First-principles data

r²SCAN run on amorphous InGaZnO4 of low density (5.24 g/cm³), In atom (bonded to 5 O; 3.38 Å from the defect) at interstitial H (charge +1; as a hydroxyl; nearest metals Ga at 2.5 Å, Zn at 2.5 Å, Zn at 2.9 Å, In at 3.1 Å and In at 3.4 Å) (remark: not checked against measurements; a learned potential made the glass; without the cell's charged background, about 0.2 eV higher per unit of positive charge; with the core hole its sign may differ) finished: In 1s BE shift (initial state only) vs. mean In BE of the defect-free film = -0.19 eV, initial-state In 1s core-level shift (CLS) from the same atom's binding energy in the pristine structure = -0.01 eV